crystal, case, method, remark, transition level above valence band of Al0.25Ga0.75N (+1/0) [eV]
N vacancy with added H near the interface of Si3N4 on the polar faces of Al0.25Ga0.75N, "1.2 Å inside a-Si3N4, from interface 1, the metal face (0001) of Al0.25Ga0.75N against Si3N4", r2SCAN, one site in one model; a metastable level in HSE06; the same calculation in HSE06 missed its lab check, 1.54